First-principles data

## Mn2Co3Si in Cmmm
PET-OMat-S (machine-learned potential) results
energy of formation: -0.3 eV/atom

## Ni<sub>4</sub>Cu<sub>3</sub>Al<sub>7</sub> in Amm2
DFT-HSE06 results
energy of formation: -0.5 eV/atom

## TaPtS2Se2 in Cm
HSE06+D3(BJ) results
remark: doubtful: it includes the strain energy of another functional's geometry
energy of formation: -0.7 eV/atom

## Ga<sub>4</sub>Si<sub>2</sub>TeSe in I-4
MS-PBEl results
energy of formation: -0.1 eV/atom

## NiB in Pnma
DFT-PBEsol results
energy of formation: -0.3 eV/atom
measured: NiB (orthorhombic, Cmcm): formation enthalpy = -46.4 kJ/mol (298 K)

## NbCr6SnGe5 in P-6m2
DFT-r2SCAN results
energy of formation: 0.2 eV/atom

## Co<sub>3</sub>Ag in Pmmn
WC results
remark: doubtful: it includes the strain energy of another functional's geometry
energy of formation: 0.4 eV/atom

## TiSn<sub>3</sub>S<sub>8</sub> in P2/m
PET-OMAD-S+D3(BJ) (machine-learned potential) results
remark: doubtful: it relaxed to a cell whose proportions differ from the given one's by over 8%
energy of formation: -0.8 eV/atom

## Hf<sub>2</sub>MoZn<sub>2</sub> in Cmmm
r2SCAN+SOC results
remark: doubtful: it includes the strain energy of another functional's geometry
energy of formation: -0.1 eV/atom

## Y<sub>6</sub>BiSb<sub>2</sub>O<sub>6</sub> in Fmmm
MACE-MPA-0 (machine-learned potential) results
energy of formation: -2.8 eV/atom

## TiRh5 in Cmmm
DFT-r2SCAN results
energy of formation: -0.4 eV/atom

## BaSrPt in P3m1
r2SCAN+D3(BJ) results
energy of formation: -0.6 eV/atom

## CoOs<sub>3</sub>Ga in Cm
optPBE-vdW results
energy of formation: 0.2 eV/atom

## SrMgZn in P4/nmm
DFT-PBEsol results
energy of formation: -0.2 eV/atom

## rosiaite-type CaSb<sub>2</sub>O<sub>6</sub>
MACE-MPA-0 (machine-learned potential) results
energy of formation: -2.1 eV/atom

## YScN2 in I41/amd
MS2 results
remark: doubtful: it includes the strain energy of another functional's geometry
energy of formation: -1.9 eV/atom

## BaCu<sub>2</sub>Si in Pmmn
vdW-DF-cx results
remark: doubtful: it includes the strain energy of another functional's geometry
energy of formation: -0.3 eV/atom

## Co<sub>2</sub>Pt<sub>7</sub> in Fmmm
DFT-HSE06 results
remark: doubtful: it includes the strain energy of another functional's geometry
energy of formation: -0.3 eV/atom

## Mo<sub>3</sub>Se<sub>4</sub>Te<sub>2</sub> in Cm
optB86b-vdW results
remark: doubtful: it includes the strain energy of another functional's geometry
energy of formation: -0.5 eV/atom

## Ag7Au2 in C2/m
r2SCAN+SOC results
energy of formation: 0.0 eV/atom

## ZrV2Ga4 in I4/mmm
PET-OMat-S (machine-learned potential) results
energy of formation: -0.4 eV/atom

## Y<sub>2</sub>ZrP<sub>3</sub> in I4/mmm
vdW-DF3-opt1 results
remark: doubtful: it includes the strain energy of another functional's geometry
energy of formation: -1.6 eV/atom

## Mg<sub>4</sub>SnTe<sub>2</sub>Se<sub>3</sub> in Cm
DFT-HSE06 results
energy of formation: -1.0 eV/atom

## Ti2TaCu6 in P6/mmm
DFT (LDA) results
remark: doubtful: it includes the strain energy of another functional's geometry
energy of formation: -0.1 eV/atom